DFT results

gaseous VO(OMe)3⁺, doublet, cation of: trimethoxooxovanadium by ωB97X-D3(BJ) → shortest distance from the central vanadium atom to a ligand oxygen atom 1.543 Å, max. central atom-ligand distance d(V-O) 1.990 Å, minimum O-V-O angle 105 deg, widest O–V–O angle 115 deg
gaseous VO(OMe)⁺, doublet, cation of: methoxooxovanadium by ωB97X-D3(BJ) → shortest distance from the central vanadium atom to a ligand oxygen atom 1.532 Å, max. central atom-ligand distance d(V-O) 1.700 Å, θ_O-V-O 118 deg
gaseous VO(OH), name: hydroxooxovanadium by ωB97X-D3(BJ) → shortest distance from the central vanadium atom to a ligand oxygen atom 1.591 Å, max. central atom-ligand distance d(V-O) 1.844 Å, θ_O-V-O 156 deg
gaseous V(OiPr)4 by PBE0-D3(BJ) → shortest V-O distance, centre to ligand 1.765 Å, maximum centre–ligand V–O bond distance 1.785 Å, intrinsic atomic orbital partial charge on the central vanadium 1.50 e, central-atom V charge from Bader charge analysis 2.16 e
gaseous VO2F⁺, doublet, cation of: fluorodioxovanadium by ωB97X-D3(BJ) → shortest distance from the central vanadium atom to a ligand oxygen atom 1.534 Å, max. central atom-ligand distance d(V-O) 1.680 Å, internuclear separation R(V–F) 1.684 Å, smallest F–V–O bond angle 112 deg, maximum F–V–O valence angle 114 deg, θ_O-V-O 99 deg